We ran r2SCAN+D3(BJ) on KSnFI2 (space group P21/m) (remark: without LO-TO splitting) and found that its highest-frequency Γ mode without LO–TO splitting is 409 cm^-1. We ran HSE06 hybrid DFT on Nb$_2$Co (space group I4/mcm) (+3% biaxial (110) strain at constant perpendicular cell length) and found that its average DOS within approximately ±0.2 eV of the Fermi level is 0.667 states/eV per atom, its energy difference ΔE with respect to the unstrained lattice is 36.01 meV per atom and its average in-plane normal stress (+ tensile, − compressive) is 11.78 GPa.